Q: What does transition-state theory on optB88-vdW//r²SCAN+rVV10 (no better than guessing on published processes) give for the initial uptake of MoCl5 after the inhibitor (dimethylamino)trimethylsilane (100 Pa; a layer with a one-molecule gap in each cell wherever it stays) on bare Mo(110) versus amorphous Si3N4 with 4.3 F and 4.3 NH per nm² (at 10 Pa precursor) (remark: r2SCAN+rVV10 missed its lab check on sticking probabilities; first steps on ideal surfaces, not a film's selectivity; one patch of a glass that a learned potential made; the limits are for a further step that takes 1 s or no time; the slab has a lower form; this approach missed its lab check on selectivity; uptake on Mo(110) may be too high)?
A: The lower limit of log10 of the uptake rate on Mo(110) over that on fluorinated Si3N4 (250 °C) is 0.2, the lower limit of log10 of the uptake rate on Mo(110) over that on fluorinated Si3N4 (400 °C) is 0.8, the lower limit of log10 of the uptake rate on Mo(110) over that on fluorinated Si3N4 (550 °C) is 1.4, the upper limit of log10 of the uptake rate on Mo(110) over that on fluorinated Si3N4 (250 °C) is 3.1, the upper limit of log10 of the uptake rate on Mo(110) over that on fluorinated Si3N4 (400 °C) is 3.4 and the upper limit of log10 of the uptake rate on Mo(110) over that on fluorinated Si3N4 (550 °C) is 3.5.